First-principles data

CoAlGe in P4/nmm, tetragonal by PBEsol+DMFT => largest lasting moment of a d shell in the paramagnet 0.268 μB, largest instantaneous moment of a d shell 1.354 μB, mass enhancement of the quasiparticles 1.454
ordered Rb₀.₅K₀.₅FeSe₂ in C2, monoclinic, Sb substitutional on Se (SbSe) (5-fold site), sublattice concentration 1/16 by SevenNet-l3i5 (machine-learned potential) => substitution energy 1.18 eV
MgCu₆O₈ in Fm3̄m, cubic by r²SCAN => density of states within about 0.4 eV of the Fermi level 0.438 states/eV per atom
Pd3ZnIn2 in P4/mmm, (110) surface, 11.2 Å film by WC (remark: doubtful: it includes the strain energy of another functional's geometry) => surface energy 1.16 J/m2
Ni₅AgIn₉ in P31m, trigonal, neutral In on the Ni site (InNi) (next to 8 In and 3 Ni), 30-atom simulation cell, with respect to the elemental phases by PET-OMat-S (machine-learned potential) => formation energy 1.61 eV
TiSn₃S₈ in R3̄m, rhombohedral, neutral S-site vacancy (VS) (next to 2 Sn and 1 Ti), 24-atom simulation cell, with respect to the elemental phases by optB88-vdW (remark: doubtful: it includes the strain energy of another functional's geometry) => formation energy 1.19 eV
HfZr₂MoC₄ in R3m, rhombohedral, (112̄0) face, 4.8 Å slab by r²SCAN => work function 3.66 eV
Mg2Zn3S5 in Imm2, (100) surface, 5.8 Å film by r²SCAN => theoretical smallest direct gap 3.310 eV
SrCaHgAs₂ in Cmc2₁, orthorhombic, (010) face, 17.0 Å slab by r²SCAN => ionization potential 2.76 eV
Pd₁₄AuBi in P4/mmm, tetragonal by r²SCAN+SOC => density of states within about 0.4 eV of the Fermi level 1.290 states/eV per atom
MgZrO₃ in R3̄, rhombohedral, (0001) face, 9.4 Å slab by LDA => electron affinity 1.45 eV
LaY₂Fe₈Ni in R3m, rhombohedral by MACE-MPA-0 (machine-learned potential) => shear modulus (Hill average) 46.13 GPa, Young's modulus (Hill average) 121.1 GPa, highest zone-centre vibration of the computed cell 227.1 cm⁻¹, energy of mixing from LaY2Ni9 and LaY2Fe9 in the R-3m structure 19.11 meV/atom, Poisson's ratio (Hill average) 0.313, longitudinal speed of sound in a polycrystal 4.866 km/s
CaMgSb in I4/mmm, tetragonal, Sc substitutional on Ca (ScCa), sublattice concentration 1/18 by r²SCAN => lattice constant a 4.447 Å, lattice constant c 16.06 Å, mean distance from the doped site to its 9 nearest neighbours 3.232 Å, change in volume per atom -0.938 %
stibioclaudetite (SbAsO3) in P21/c, Zn substituting for Sb, 1 in 8 by MACE-MPA-0+D3(BJ) (machine-learned potential) => substitution energy 1.30 eV
MgNiO3 in R-3, (0001) surface, 13.5 Å film by HSE => mean distance to the nearest neighbour 1.863 Å, distance between the film's outermost nuclei 11.22 Å, shortest distance between two atoms 1.816 Å
La3Al4Si6 in P-3m1, neutral La vacancy (12-fold site), 52-atom cell by r²SCAN+SOC => density of states within about 0.4 eV of the Fermi level 0.303 states/eV per atom